Simulation summary

| crystal | system | theory | remark | result |
|---|---|---|---|---|
| the gas-phase reaction HfCp2Cl2 + Si(NH2)3 → HfCp2Cl + SiCl(NH2)3 | second reactant: a molecular model of a K centre, which is a threefold Si with an unpaired electron; surface modeled: silicon nitride | ωB97X-D3(BJ) | - | internuclear separation of the reacting Hf–Cl bond in the first reactant 2.41 Å; Hf-Cl Mayer BO (reacting bond, reactant 1) 1.03; Hirshfeld partial charge on the Hf atom of the first reactant 0.51 e |
| gaseous HfCl2(OH)⁻ | singlet, anion of: dichloro(hydroxo)hafnium | ωB97X-D3(BJ) | - | Hf(center)–Cl(ligand) distance 2.406 Å; internuclear separation R(Hf–O) 1.960 Å; angle between two Hf–Cl bonds 129 deg; ∠Cl–Hf–O 115 deg |
| the transition state of the gas-phase reaction HfCl4 + Si(OSiH3)3 → HfCl3 + SiCl(OSiH3)3 | doublet path; second reactant: a molecular model of an E′ centre, which is a threefold Si with an unpaired electron; surface modeled: silica | ωB97X-D3(BJ) | another of the model's groups binds in the highest saddle, which may lie too low | length of the breaking Hf–Cl bond 2.54 Å; Mayer bond order for the Hf-Cl bond being cleaved 0.60; length of the developing silicon–chlorine bond 2.41 Å; Mayer bond order of the developing silicon–chlorine bond 0.54 |
| gaseous HfCl2I⁻ | singlet, anion of: dichloroiodohafnium | ωB97X-D3(BJ) | - | Hf(center)–Cl(ligand) distance 2.376 Å; internuclear separation R(Hf–I) 2.727 Å; angle between two Hf–Cl bonds 116 deg; Cl-Hf-I bond angle (min.) 121 deg; largest Cl–Hf–I bond angle 123 deg |
| reactant complex of the gas-phase reaction HfCp2Cl2 + cyclo[OSiH2OSiH2OSiH2] → Hf(OSiH2OSiH2OSiH2Cl)Cp2Cl | singlet; second reactant: a molecular model of a siloxane ring of three Si; surface modeled: silica | ωB97X-D3(BJ) | - | Hf–Cl distance (bond broken in the reaction) 2.42 Å; Hf-Cl Mayer bond order (bond broken by the reaction) 0.94; Si–O distance (bond broken in the reaction) 1.65 Å; Si-O Mayer bond order (bond broken by the reaction) 1.08; r(Hf–O) for the bond made in the reaction 4.83 Å; Mayer bond order of the Hf–O bond formed in the reaction 0.00 |
| gas-phase reaction HfCp2Cl2 + C6H5OH → Hf(OC6H5)Cp2Cl + HCl | second reactant: a molecular model of a phenolic hydroxyl; surface modeled: an oxidised carbon mask, or a resist | ωB97X-D3(BJ) | - | internuclear separation of the reacting Hf–Cl bond in the first reactant 2.41 Å; Hf-Cl Mayer BO (reacting bond, reactant 1) 1.03; Hirshfeld partial charge on the Hf atom of the first reactant 0.51 e; length of the hydrogen–oxygen bond that reacts in the second reactant 0.96 Å; Mayer bond order (MBO) of the reactive H–O bond in the second reactant 0.96 |
| gaseous HfCl2(NMe2)2⁻ | doublet, anion of: dichlorobis(dimethylamido)hafnium | ωB97X-D3(BJ) | - | Hf(center)–Cl(ligand) distance 2.477 Å; Hf(center)–N(ligand) distance 2.060 Å; angle between two Hf–Cl bonds 138 deg; ∠Cl–Hf–N 98 deg; angle between two Hf–N bonds 134 deg |
| gaseous HfCl3⁺ | singlet, cation of: hafnium trichloride | ωB97X-D3(BJ) | - | Hf(center)–Cl(ligand) distance 2.254 Å; angle between two Hf–Cl bonds 111 deg |
| transition state of the gas-phase reaction HfCp2Cl2 + Si(OH)2(OSiH3)2 → Hf(OSi(OH)(OSiH3)2)Cp2Cl + HCl | singlet path; second reactant: a molecular model of a geminal silanol; surface modeled: silica | ωB97X-D3(BJ) | - | length of the breaking Hf–Cl bond 3.35 Å; Mayer bond order for the Hf-Cl bond being cleaved 0.38; length of the breaking H–O bond 1.12 Å; Mayer bond order for the H-O bond being cleaved 0.51; length of the developing hafnium–oxygen bond 2.13 Å; Mayer bond order of the developing hafnium–oxygen bond 0.57 |
| gas-phase encounter complex of HfCl4 and SiF(OSiH3)3 leading to HfCl3F and SiCl(OSiH3)3 | singlet; second reactant: a molecular model of a fluoride; surface modeled: silica | ωB97X-D3(BJ) | - | Hf–Cl distance (bond broken in the reaction) 2.36 Å; Hf-Cl Mayer bond order (bond broken by the reaction) 1.01; Si–F distance (bond broken in the reaction) 1.65 Å; Si-F Mayer bond order (bond broken by the reaction) 0.87; r(Hf–F) for the bond made in the reaction 2.35 Å; Mayer bond order of the Hf–F bond formed in the reaction 0.20 |
| gaseous HfClBr2⁻ | singlet, anion of: dibromochlorohafnium | ωB97X-D3(BJ) | - | internuclear separation R(Hf–Cl) 2.375 Å; Hf(center)–Br(ligand) distance 2.530 Å; angle between two Hf–Br bonds 122 deg; ∠Br–Hf–Cl 119 deg |
| gaseous HfCl3(NCO)⁻ | doublet, anion of: trichloro(isocyanato)hafnium | ωB97X-D3(BJ) | - | Hf(center)–Cl(ligand) distance 2.416 Å; internuclear separation R(Hf–N) 2.109 Å; smallest Cl–Hf–Cl valence angle 97 deg; largest Cl–Hf–Cl bond angle 142 deg; Cl-Hf-N bond angle (min.) 95 deg; largest Cl–Hf–N bond angle 141 deg |
| reactant complex of the gas-phase reaction HfCp2Cl2 + SiH3OSiOSiH3 → Hf(SiCl(OSiH3)2)Cp2Cl | singlet; second reactant: a molecular model of a twofold Si, which is a silylene; surface modeled: silica | ωB97X-D3(BJ) | - | Hf–Cl distance (bond broken in the reaction) 2.44 Å; Hf-Cl Mayer bond order (bond broken by the reaction) 0.85; r(Hf–Si) for the bond made in the reaction 4.05 Å; Mayer bond order of the Hf–Si bond formed in the reaction 0.08; r(Si–Cl) for the bond made in the reaction 2.92 Å; Mayer bond order of the Si–Cl bond formed in the reaction 0.17 |
| gaseous HfCl2Br⁺ | singlet, cation of: bromodichlorohafnium | ωB97X-D3(BJ) | - | Hf(center)–Cl(ligand) distance 2.255 Å; internuclear separation R(Hf–Br) 2.394 Å; ∠Br–Hf–Cl 111 deg; angle between two Hf–Cl bonds 111 deg |
| gas-phase reaction HfCpCl3 + SiF(OH)(OSiH3)2 → Hf(OSiF(OSiH3)2)CpCl2 + HCl | second reactant: a molecular model of a silanol beside a fluoride; surface modeled: silica | ωB97X-D3(BJ) | - | internuclear separation of the reacting Hf–Cl bond in the first reactant 2.35 Å; Hf-Cl Mayer BO (reacting bond, reactant 1) 1.10; Hirshfeld partial charge on the Hf atom of the first reactant 0.56 e; length of the hydrogen–oxygen bond that reacts in the second reactant 0.96 Å; Mayer bond order (MBO) of the reactive H–O bond in the second reactant 0.93 |
| gas-phase reaction HfCpCl3 + cyclo[OSiH2OSiH2OSiH2] → Hf(OSiH2OSiH2OSiH2Cl)CpCl2 | second reactant: a molecular model of a siloxane ring of three Si; surface modeled: silica | ωB97X-D3(BJ) | - | Hf···Cl distance for the cleaved bond in the product 3.95 Å; Mayer bond index for the cleaved Hf-Cl bond in the product 0.06; length of the newly formed Hf–O bond in the product 1.93 Å; Mayer bond order of the new Hf-O bond in the product 1.02; length of the newly formed Si–Cl bond in the product 2.07 Å; Mayer bond order of the new Si-Cl bond in the product 1.06 |
| gas-phase encounter complex of HfCl4 and SiH(NH2)3 leading to HfHCl3 and SiCl(NH2)3 | singlet; second reactant: a molecular model of a hydride on nitride; surface modeled: silicon nitride | ωB97X-D3(BJ) | - | Hf–Cl distance (bond broken in the reaction) 2.44 Å; Hf-Cl Mayer bond order (bond broken by the reaction) 0.88; Si–H distance (bond broken in the reaction) 1.48 Å; Si-H Mayer bond order (bond broken by the reaction) 0.98; r(Hf–H) for the bond made in the reaction 4.16 Å; Mayer bond order of the Hf–H bond formed in the reaction 0.00 |
| transition state for the gas-phase silylation reaction HfCl4 + SiHCl3 → Hf(SiCl3)Cl3 + HCl | via the spin-singlet route | ωB97X-D3(BJ) | - | length of the breaking Hf–Cl bond 2.64 Å; Mayer bond order for the Hf-Cl bond being cleaved 0.48; length of the breaking H–Si bond 1.98 Å; Mayer bond order for the H-Si bond being cleaved 0.24; length of the developing hafnium–silicon bond 2.81 Å; Mayer bond order of the developing hafnium–silicon bond 0.48 |
| gaseous HfCl3(NHMe)⁺ | doublet, cation of: trichloro(methylamido)hafnium | ωB97X-D3(BJ) | - | Hf(center)–Cl(ligand) distance 2.285 Å; internuclear separation R(Hf–N) 2.218 Å; smallest Cl–Hf–Cl valence angle 115 deg; largest Cl–Hf–Cl bond angle 116 deg; Cl-Hf-N bond angle (min.) 101 deg; largest Cl–Hf–N bond angle 104 deg |
| gaseous HfCl(OH)2 | name: chlorodihydroxohafnium | ωB97X-D3(BJ) | - | internuclear separation R(Hf–Cl) 2.368 Å; Hf(center)–O(ligand) distance 1.916 Å; ∠Cl–Hf–O 120 deg; angle between two Hf–O bonds 120 deg |
| TS for the gas-phase reaction of HfCl4 with Si(OH)(OSiH3)3 to give Hf(OH)Cl3 and SiCl(OSiH3)3 | singlet path; second reactant: a molecular model of a lone silanol; surface modeled: silica | ωB97X-D3(BJ) | another of the model's groups binds in the highest saddle, which may lie too low | length of the breaking Hf–Cl bond 2.82 Å; Mayer bond order for the Hf-Cl bond being cleaved 0.32; length of the breaking Si–O bond 1.83 Å; Mayer bond order for the Si-O bond being cleaved 0.82; length of the developing hafnium–oxygen bond 2.11 Å; Mayer bond order of the developing hafnium–oxygen bond 0.55 |